First-principles data

crystal; space group; case; method; remark; surface formation energy [J m⁻²]
Li₁₀Mg₃Zn₇N₁₀; C222; (011) slab; DFT-r2SCAN; -; 1.3
Bi₈Se; P-3m1; (01-12) slab; r2SCAN+D4; -; 0.4
Ba₃Ca₃CuSb₂; P-62m; (0001) slab; DFT-r2SCAN; -; 0.6
Zr₅In₇Ga₅Sn₃; F222; (101) slab; DFT (LDA); -; 1.2
CaPd₉Hg₂; Fmmm; (011) slab; DFT-r2SCAN; -; 1.1
Li₈P₂Se; Immm; (001) slab; DFT-r2SCAN; -; 0.6
Ni₃Ga₂GeSi₃; Cmce; (100) slab, no spin; DFT-r2SCAN; -; 1.0
RhCuAl₂; Cmme; (112) slab; DFT-r2SCAN; -; 1.9
A15 Mo₃Ir; -; (221) slab; DFT-PBEsol; -; 3.2
Ag12PbMg5Ge6Se24; C2; (310) surface; DFT-r2SCAN; -; 0.3
TiSi8N12; Pm; (100) surface; DFT-r2SCAN; -; 2.1
K₂Ag₃In; Pmma; (001) slab; DFT-r2SCAN; -; 0.5
Mo₃Ga₃Si₂As; C2; (131) slab; r2SCAN+rVV10; -; 2.0
CaPbCu₆Al₈O₂₄; Pm-3; (110) slab; DFT-r2SCAN; may be polar; 1.5
Ba₂Ca₃Si₂N₆; C2/m; (001) slab; DFT-r2SCAN; -; 0.7
Gd₂YHO₃ClF; P-3m1; (0001) slab; r2SCAN+rVV10; -; 0.1
KZr₅N₅; P4/nmm; (001) slab; r2SCAN+rVV10; -; 0.1
InTe3; P4/nmm; (102) surface; r2SCAN+rVV10; -; 0.3
tin(IV) oxide; Pbcn; (110) slab; r2SCAN+rVV10; -; 1.6
Ti₅Fe₂Ru₈Sn₂Si₃; C2/m; (001) slab, no spin; r2SCAN+rVV10; -; 2.9
HoNi2B2; C2/c; (110) surface, no spin; DFT-r2SCAN; -; 2.1
Zn₂Br₂ClF; Cmc2₁; (100) slab; DFT-r2SCAN; perhaps lowered by a distortion; 0.1
AgBi2O6; P42/mnm; (213) surface; DFT-PBEsol; -; 0.7
Na3Ge3TaSi2O14; P321; (01-11) surface; DFT-r2SCAN; perhaps lowered by a distortion; 1.2